Calculated properties

Compound; Symmetry; System; Method; Remark; Result
HfO2 with the monoclinic P21/c structure, Mg acceptors on 3.12% of the cation sublattice, O-site vacancies (1.56%) providing charge compensation; -; epitaxially strained to the (111) plane of the polar phase at -2% biaxial strain, in its own lowest-energy orientation, single Hf31MgO63 SQS; r²SCAN+rVV10; "not checked against measurements; the monoclinic phase is strongly distorted"; "⟨ε^S⟩, static relative permittivity 20.1; static relative permittivity perpendicular to the film, strain fixed, long axis ~55° and twofold axis ~55° from the normal, normal in its acute angle 19.3; average high-frequency dielectric constant ε_∞ 4.51; smallest principal component of the clamped static dielectric tensor 14.7; intermediate principal component of the static permittivity tensor (clamped) 19.5; maximum principal value of the clamped static dielectric tensor (constant strain) 26.0"
electron-induced dipolar dissociation of gaseous OsO3F into F⁻ and OsO3⁺; -; -; CCSD(T)//ωB97X-D3(BJ); "not checked against measurements; some of this molecule's thresholds have a large triples correction"; thermodynamic threshold (T = 0 K) 10.31 eV
N_O defect in a-In-Ga-O (In/Ga = 1/1); -; at an O site originally bonded to Ga at 1.82 Å, In at 2.03 Å, Ga at 2.11 Å; DFT (r2SCAN); "a learned potential made the glass; not checked against measurements, and a related check on crystals missed; the RPA puts such levels lower in energy; one site in one model; includes a lasting rearrangement of the glass"; trap depth E_c − E_t (1+/1-) 0.58 eV
Co; Fm-3m, No. 225; B at a vacancy trap site, FM, B coordinated by 12 Co; RPBE; -; "B vibrational energy ħω (lowest of three modes, frozen host lattice) 13 meV; second-lowest of the three local vibrational mode energies of B (host atoms fixed) 13 meV; ħω_max of the three B modes (fixed host) 13 meV"